{"compound": "MoNi4", "space_group": "I4/m", "system": "r2SCAN structure", "method": "LAK + Boltzmann transport with a constant mean free path", "remark": "the same calculation in r2SCAN missed its lab check", "apparent carrier density from the size of the mean Hall coefficient at 295 K [×10²² cm⁻³]": 6.24, "Hall mobility at 295 K per nm of mean free path [cm²/(V s)]": 0.913}
{"compound": "SiFI* → SiF* + I* step on the Ni-terminated δ-Ni2Si(100) slab (axes b < a < c)", "method": "r2SCAN+rVV10//rev-vdW-DF2", "remark": "not checked against measurements; an adsorbate has partly split", "reaction energy (each species adsorbed separately) [eV]": -0.10}
{"compound": "Pca2_1 HfO2 (011) slab in vacuum (12 cation layers)", "system": "polar axis [001], coverage of 3 H2O per 37 Å² on each face, with 1 H⁺ per 37 Å² shifted from the positive face to the negative face", "method": "one-shot HSE06 on r2SCAN+rVV10 orbitals and geometries", "remark": "not checked against measurements", "surface energy (mean of both faces, relative to the crystal and free H2O at 0 K) [J/m2]": -0.1, "energy relative to the bulk monoclinic (P21/c) phase and free H2O at 0 K [meV per cation]": 57.6, "energy of the crystal that it was cut from relative to the bulk monoclinic (P21/c) phase [meV per cation]": 71.9, "energy change from the bare film (per cell, taking up H2O, negative if favorable) [eV]": -9.409}
{"compound": "diamond cubic Si", "system": "substitutional vanadium atom", "method": "HSE06 hybrid DFT", "remark": "not converged with the cell's size; this method missed its lab check on levels", "emission width at 300 K (electron capture at charge 0) [eV]": 0.25}
{"compound": "gas-phase dissociation CoCp(N2) → CoCp + N2", "method": "B2GP-PLYP-D3(BJ)//ωB97X-D3(BJ)", "remark": "not checked against measurements", "bond dissociation energy at 0 K [eV]": 1.20}
{"compound": "reaction Rh(C2H4)(CO)(g) + e⁻ → Rh(CO)⁻(g) + C2H4⁺(g) + e⁻", "method": "CCSD(T)//ωB97X-D3(BJ)", "remark": "not checked against measurements", "thermochemical threshold energy at 0 K [eV]": 10.36}
{"compound": "amorphous TiO2 surface bearing 4.1 OH groups per nm²", "system": "reaction [C2H5O]* + MoCl5 → Cl* + [C2H5O]MoCl4 at a full inhibitor layer of ethanol (bound by EtOH + OH* → C2H5O* + H2O; 4.1 per nm²), less one molecule per cell,, 1.46 nm² periodic slab, gas held at 10 Pa", "method": "transition-state theory on r2SCAN+rVV10", "remark": "not checked against measurements; from a constrained structure, not a true saddle; one patch of a glass that a learned potential made; the adsorbed product is only the whole precursor, with a bridging ligand; the products lie above the transition state; with estimated vibrations", "log10 of the net rate per site in s⁻¹, ignoring competing reactions (250 °C)": 4.1, "log10 of the net rate per site in s⁻¹, ignoring competing reactions (400 °C)": 4.1, "log10 of the net rate per site in s⁻¹, ignoring competing reactions (550 °C)": 3.8}
{"compound": "wurtzite AlN co-doped with Li (12.5% of cation sites) and Ta (12.5% of cation sites)", "system": "0 GPa, Al36Li6Ta6N48 quasirandom supercell, single configuration", "method": "r2SCAN+rVV10", "remark": "the gap is narrow, which makes responses unsure", "static permittivity perpendicular to c (at fixed strain)": 10.64, "static permittivity along c (at fixed strain)": 18.68}
{"compound": "RhSi(011) surface reaction cyclo[CH2CH2CH2CH2CH]* → cyclo[CH2CH2CH2CHCH]* + H* (MnP-type phase, silicon termination, unit cell with b < a < c)", "method": "harmonic transition-state theory on RPBE//rev-vdW-DF2", "log10 of the forward rate constant in s⁻¹ (200 °C)": 1.3, "log10 of the forward rate constant in s⁻¹ (300 °C)": 3.4, "log10 of the forward rate constant in s⁻¹ (400 °C)": 4.8, "log10 of the backward rate constant in s⁻¹ (300 °C, per site at unit coverages)": 7.9}
{"compound": "CH3NH2* → CH2NH2* + H* on the Al-terminated Al3Ta(110) surface", "method": "optB88-vdW//rev-vdW-DF2", "remark": "not checked against measurements", "reaction energy (each species adsorbed separately) [eV]": 0.38}
{"compound": "gaseous TiCl(NH3)", "system": "name: amminechlorotitanium", "method": "ωB97M-V//ωB97X-D3(BJ)", "remark": "a ground state's spin is unsure", "ground-state spin multiplicity": 4}
{"compound": "surface reaction TaI5* + SiH3* ⟶ TaI4* + SiH3I* on the Si-terminated TaSi2(10-12) slab", "method": "optB88-vdW//rev-vdW-DF2", "remark": "this method puts whole depositions too far uphill", "reaction energy (each species adsorbed separately) [eV]": 0.10}
{"compound": "the gas-phase dissociation CaF2 → CaF + F", "method": "CCSD(T)//ωB97X-D3(BJ)", "remark": "not checked against measurements", "bond dissociation energy at 0 K [eV]": 6.07}
{"compound": "amorphous mixed oxide of indium, gallium and zinc in the atomic proportions 1:3:2", "system": "O atom (bonded to 1 In and 2 Ga; 1.66 Å from the defect) at interstitial H (charge +1; as a hydroxyl; nearest metals Ga at 2.4 Å, Ga at 2.5 Å, Ga at 2.5 Å, Ga at 2.7 Å and In at 3.2 Å)", "method": "r2SCAN meta-GGA", "remark": "such values missed their lab check; a learned potential made the glass; the sign means little, as η is near 1", "quadrupole coupling C_Q of ¹⁷O [MHz]": 3.80, "field-gradient asymmetry η": 0.98}
{"compound": "amorphous In-Ga-Zn oxide (In:Ga:Zn = 4:1:1)", "system": "In atom (bonded to 5 O; 2.60 Å from the defect) at interstitial H (charge +1; as a hydroxyl; nearest metals In at 2.6 Å, In at 2.6 Å, In at 2.7 Å, In at 3.2 Å and In at 3.5 Å)", "method": "LAK on r2SCAN geometries", "remark": "such values missed their lab check, which had only other elements; a learned potential made the glass; the structure isn't a minimum in HSE06", "quadrupole coupling C_Q of ¹¹⁵In [MHz]": -251}
{"compound": "breakup of surface-bound SiCl2I2 into surface-bound SiClI2 and Cl fragments on (021)-oriented, Si-terminated C49 TiSi2 (crystal axes chosen so that a < c < b)", "method": "RPBE//rev-vdW-DF2", "remark": "a lower path, on which other bonds change too, may exist", "energy of the transition state relative to the gas-phase reactant [eV]": 1.03}